* CdHgZnTe3 [P3m1], (11-20) surface, 6.7 Å film: DFT (PBEsol) E_vac − E_VBM 5.1 eV
* RuPt4(001) slab [Immm], 13.8 Å thin film: DFT (PBE) calculated bandgap energy 0.0 eV